Calculated properties

According to DFT-PBEsol, a substitutional Ga impurity at the Ge site (site 2 of 2) in SiGe2N4 (space group No. 11) (1/8 substitution) (remark: doubtful: the cell isn't fully relaxed) has a total spin magnetic moment of the cell of 0.677 μ_B and a maximum spin magnetic moment on a single atom of 0.158 μ_B.
According to DFT-PBEsol, a substitutional Hf impurity at the Fe site in iron monoaluminide (FeAl) (space group No. 221) (1/16 substitution) (remark: doubtful) has a total spin magnetic moment of the cell of 7.589 μ_B.
At the mBJ level, a substitutional In impurity at the vanadium site in vanadyl molybdate (VMoO5) (space group No. 85) (1/4 substitution) shows a total spin magnetic moment of the cell of 2 μ_B and a maximum spin magnetic moment on a single atom of 0.929 μ_B.
According to LAK, Sn substituting for In in LiInP2O7 (space group P21) (1 in 4) has a total spin magnetic moment of the cell of 1 μ_B and a maximum spin magnetic moment on a single atom of 0.418 μ_B.